DFT results

1. pristine RuAl(110), O atom (bonded to Al and 2 Ru of the surface) of adsorbed atomic O, adsorbate coverage of 1.00 per nm²: r²SCAN on r²SCAN+rVV10 geometries Bader charge of O (ground state) -1.16 e, Bader charge of O (with the core hole, counting its charge) -0.80 e, adsorbate's gain of Bader electrons with the core hole (which overstates the charge transfer) 0.64
2. wurtzite aluminum nitride, nitrogen-site chlorine (ClN), charge state +2, free-carrier scattering neglected, defect concentration 1 × 10²⁰ cm⁻³, T = 300 K, RTA: HSE06 (partly with r²SCAN force constants) + T-matrix and Boltzmann transport (remark: the same calculation in r2SCAN missed its lab check on dopants that give free carriers; the defect's scattering is probably a little low) phonon frequency (below which 50% of the heat is carried) 3.1 THz, phonon mean free path (below which 50% of the heat is carried) 790 nm
3. InGaZnO<sub>4</sub> quenched into the amorphous state at 270 K ps⁻¹, In atom (with a share of the trapped electrons; neighbours O at 2.08, 2.14, 2.26, 2.31 and 2.51 Å; nearest metal Zn at 2.89 Å; 1.88 Å from the defect) at an O vacancy (charge 0; the missing O was bonded to 2 In and 2 Zn; nearest metals Zn at 1.5 Å, Zn at 1.9 Å, In at 1.9 Å, In at 2.4 Å and Ga at 3.5 Å): HSE06 on r²SCAN geometries (remark: such values missed their lab check, which had only other elements; a learned potential made the glass) quadrupole coupling C_Q of ¹¹⁵In 329 MHz, field-gradient asymmetry η 0.68
4. non-crystalline In–Ga–Zn oxide with [In]:[Ga]:[Zn] = 2:1:2, O atom (bonded to 1 In, 1 Ga and 1 Zn; 3.77 Å from the defect) at interstitial H (charge +1; as a hydroxyl; nearest metals Zn at 2.4 Å, In at 2.5 Å, Ga at 2.5 Å, Ga at 2.5 Å and Zn at 2.6 Å): DFT-r2SCAN (remark: not checked against measurements; a learned potential made the glass; without the cell's charged background, about 0.2 eV higher per unit of positive charge; with the core hole its sign may differ) initial-state O 1s binding-energy shift (relative to its element's mean in the defect-free film) -0.22 eV, initial-state O 1s binding-energy shift (relative to the same atom without the defect) 0.12 eV
5. clean tungsten (110) surface, reaction MoCl5 → MoCl4* + Cl* at a full inhibitor layer of 1-hexene (bound by BuCHCH2 → C6H11* + ½ H2; 3.4 per nm²), A = 1.48 nm² per cell: r²SCAN+rVV10 (remark: not checked against measurements; from a constrained structure, not a true saddle; the inhibitors move aside, over an unknown barrier; the top may be a constrained point on the way into the layer) transition-state energy (relative to the separated reactants) -1.60 eV, shift of the transition-state energy by the inhibitor (inhibited less uninhibited surface, each at its best site) 5.16 eV
6. 4H-SiC [P63mc], interstitial C next to interstitial H, 4H polytype, charge +1, Cs symmetry: PBEsol at r²SCAN's lattice bond length C-H (at the defect) 1.113 Å
7. amorphous Si<sub>3</sub>N<sub>4</sub> with 4.3×10¹⁴ cm⁻² NH<sub>2</sub> and 4.3×10¹⁴ cm⁻² NH, (1,3-cyclohexadiene)(p-cymene)ruthenium adsorbed, A = 1.16 nm² per cell: transition-state theory on HSE06-D3(BJ)//r²SCAN+rVV10 (remark: not checked against measurements; one patch of a glass that a learned potential made; the slab has a lower form) Arrhenius activation energy of molecular desorption (250 °C) 1.05 eV, log10 of the rate constant of molecular desorption in s⁻¹ (150 °C) 5.7, log10 of the rate constant of molecular desorption in s⁻¹ (250 °C) 8.2, log10 of the rate constant of molecular desorption in s⁻¹ (350 °C) 9.8, log10 of the rate constant of molecular desorption in s⁻¹ (450 °C) 10.9
8. non-crystalline In–Ga–Zn oxide with [In]:[Ga]:[Zn] = 4:1:1, 12 Ga atoms, quenched sample no. 2, free of defects: r²SCAN with semicore states (remark: such values missed their lab check; a learned potential made the glass) mean size of the quadrupole coupling C_Q of ⁷¹Ga (over all) 17.4 MHz, mean size of the quadrupole coupling C_Q of ⁷¹Ga (over the 7 bonded to 4 O) 18.5 MHz, mean size of the quadrupole coupling C_Q of ⁷¹Ga (over the 5 bonded to 5 O) 15.7 MHz
9. dissociative ionization of gaseous RuF3(NH2) to RuF3⁺ + NH2 + 2e⁻ by electron impact: CCSD(T)//ωB97X-D3(BJ) (remark: not checked against measurements; a ground state's spin is unsure) thermochemical threshold energy at 0 K 13.19 eV
10. Si(110) (rest of the surface covered with H), reaction SiCl3* + H* → SiCl2* + HCl(g) (elimination from an adsorbed fragment; the group's Cl leaves with the other site's H, and its Si atom bonds to that site) at two bonded surface atoms (Si-SiCl3 and Si-H), in-plane supercell area of 1.25 nm²: r²SCAN+rVV10 zero-point correction to the activation barrier -0.12 eV, zero-point correction to the reaction energy (to the separated products) -0.07 eV
11. a free-standing (010) film of 6 cation layers cut from polar orthorhombic (Pca21) ZrO2, polar axis c, with 1 NH3 taken up on each face per 27 Å² cell: r²SCAN+rVV10 (remark: not checked against measurements) polar displacement in the film's middle as a share of the bulk's (along the bulk's direction) 112 %, polar displacement of the cations relative to the anions in the film's middle (in-plane magnitude) 0.324 Å, polar displacement of the cations relative to the anions in the film's middle (out-of-plane magnitude) 0.000 Å
12. monoclinic Al<sub>7</sub>BN<sub>8</sub> [#8], boron-site tantalum (TaB), ordered alloy: DFT-HSE06 (remark: a charge may not be stable; the carriers may be the host's own) lowest stable charge -2 e